Q: What does r2SCAN+U give for a (100)-oriented surface of chromium(II) chloride in Pnnm (Cl-terminated, with Cr beneath, from the bulk band edges)?
A: The ionization energy is 6.42 eV.

Task: estimate the HSE06 hybrid DFT result for a (110)-oriented surface of stannite CuZn2GaS4 (Zn2S2-terminated, with CuGaS2 beneath, from the bulk band edges).
Answer: ionization energy 6.31 eV

Task: estimate the r2SCAN meta-GGA result for the (110) surface of Cu2HgSiTeS3 in Cm (ending in half a plane of Hg over S, from the bulk band edges).
Answer: ionization energy 5.04 eV

Q: What does HSE06 hybrid DFT give for a (30-1)-oriented surface of ordered Cd0.5Zn0.5S in Cm (Cd2Zn2S3-terminated, with S beneath, from the bulk band edges)?
A: The ionization energy is 6.72 eV.

Task: estimate the r2SCAN+U result for the (010) surface of Rb2Mn(SO4)2·6H2O in P21/c (ending in O over H, from the bulk band edges).
Answer: ionization energy 5.53 eV

Task: estimate the r2SCAN+rVV10 result for the (001) surface of CaB2O(OH)6·2H2O in P-1 (ending in H over OH, from the bulk band edges).
Answer: ionization energy 6.39 eV

Q: What does HSE06 hybrid DFT give for a (011)-oriented surface of indium oxide in Pbca (terminated by a half layer of O, with In (out of In2O), InO (out of In2O), a half layer of O and In beneath, from the bulk band edges)?
A: The ionization energy is 7.31 eV.
In experiments on In2O3 (Ia-3), the ionisation energy is 8.15 eV.

Task: estimate the r2SCAN meta-GGA result for a (100)-oriented surface of barium copper sulfur fluoride in P4/nmm (BaCuSF-terminated, with BaCuSF beneath, from the bulk band edges).
Answer: ionization energy 3.08 eV

Task: estimate the HSE06 hybrid DFT result for a (10-11)-oriented surface of AuAlS2 in P63/mmc (terminated by a half layer of Al, with S beneath, from the bulk band edges).
Answer: ionization energy 6.38 eV

Q: What does r2SCAN meta-GGA give for a (112)-oriented surface of Cu2MgSiSe2S2 in Fmm2 (Cu2SeS-terminated, with MgSiSeS beneath, from the bulk band edges)?
A: The ionization energy is 5.49 eV.

Q: What does HSE06 hybrid DFT give for a (01-15)-oriented surface of Ba2CaC6O6N6 in R-3 (O-terminated, with O and N beneath, from the bulk band edges)?
A: The ionization energy is 7.16 eV.

Q: What does HSE06 hybrid DFT give for a (20-1)-oriented surface of Ba2Ca(BO3)2 in C2/m (BO-terminated, with Ba beneath, from the bulk band edges)?
A: The ionization energy is 6.16 eV.

Task: estimate the HSE06 hybrid DFT result for a (512)-oriented surface of Ca3HfZr2N6 in C2/m (terminated by CaZrN2 (out of Ca3HfZr2N6), with Ca2HfZrN4 (out of Ca3HfZr2N6) and Ca3HfZr2N6 beneath, from the bulk band edges).
Answer: ionization energy 3.88 eV

Q: What does HSE06 hybrid DFT give for the (101) surface of Zn2SnSiP4 in I-4 (ending in Zn over P, from the bulk band edges)?
A: The ionization energy is 5.51 eV.

Q: What does HSE06 hybrid DFT give for a (100)-oriented surface of lanthanum yttrium sulfide in P21/m (S-terminated, with Y (out of YS), S (out of YS) and LaS beneath, from the bulk band edges)?
A: The ionization energy is 5.81 eV.

Q: What does r2SCAN+rVV10 give for the (001) surface of ZnInAlTe3Se in P1 (ending in half a plane of In over Te, from the bulk band edges)?
A: The ionization energy is 5.11 eV.

Q: What does HSE06 hybrid DFT give for a (100)-oriented surface of SrTi(PO4)2 in C2/m (O-terminated, with O beneath, from the bulk band edges)?
A: The ionization energy is 10.58 eV.

Q: What does HSE06 hybrid DFT give for the (010) surface of TeSeO4 in Cc (ending in O over TeO2, from the bulk band edges)?
A: The ionization energy is 7.93 eV.

Q: What does HSE06 hybrid DFT give for a (0001)-oriented surface of SrCd2Sb2 in P-3m1 (Cd-terminated, with Sb beneath, from the bulk band edges)?
A: The ionization energy is 4.23 eV.

Task: estimate the HSE06 hybrid DFT result for a (10-10)-oriented surface of beta-germanium nitride (Ge-terminated, with N beneath, from the bulk band edges).
Answer: ionization energy 6.53 eV

Task: estimate the HSE06 hybrid DFT result for a (11-20)-oriented surface of AlSiCN in P3m1 (AlSiCN-terminated, with AlSiCN beneath, from the bulk band edges).
Answer: ionization energy 6.17 eV

Task: estimate the HSE06 hybrid DFT result for a (001)-oriented surface of Sr3CuRhO6 in C2/c (Sr-terminated, with O beneath, from the bulk band edges).
Answer: ionization energy 4.47 eV

Task: estimate the HSE06 hybrid DFT result for a (01-12)-oriented surface of Rb2LiGaF6 in R-3m (Rb-terminated, with F beneath, from the bulk band edges).
Answer: ionization energy 8.58 eV

Task: estimate the HSE06 hybrid DFT result for a (01-15)-oriented surface of Nb2Ru3Ge2 in R3m (Ge-terminated, with Ru and Nb beneath, from the bulk band edges).
Answer: ionization energy 4.66 eV

Q: What does HSE06 hybrid DFT give for a (001)-oriented surface of bridgmanite (magnesium metasilicate) (terminated by 2 O, with O beneath, from the bulk band edges)?
A: The ionization energy is 8.33 eV.

Task: estimate the r2SCAN meta-GGA result for a (01-12)-oriented surface of rhombohedral sodium azide (N-terminated, with NaN beneath, from the bulk band edges).
Answer: ionization energy 5.47 eV

Task: estimate the r2SCAN+U result for a (011)-oriented surface of FeB2O4 in P-1 (B-terminated, with 2 O beneath, from the bulk band edges).
Answer: ionization energy 5.60 eV

Q: What does r2SCAN+rVV10 give for the (010) surface of K2SnSe3 in P-1 (ending in K over Se, from the bulk band edges)?
A: The ionization energy is 4.45 eV.

Q: What does HSE06 hybrid DFT give for a (011)-oriented surface of RbGd2CuSe4 in Cmcm (Cu-terminated, with Se and Se beneath, from the bulk band edges)?
A: The ionization energy is 5.49 eV.

Task: estimate the HSE06 hybrid DFT result for a (0001)-oriented surface of chromium(III) sulfate in R-3 (Cr-terminated, with 3 O beneath, from the bulk band edges).
Answer: ionization energy 9.09 eV

Q: What does HSE06 hybrid DFT give for a (100)-oriented surface of lithium manganese oxide in C2/m (Li-terminated, with 2 O beneath, from the bulk band edges)?
A: The ionization energy is 5.66 eV.

Q: What does HSE06 hybrid DFT give for the (12-1) surface of Y11Nb3O24 in P1 (ending in 5 O over 4 O, from the bulk band edges)?
A: The ionization energy is 7.02 eV.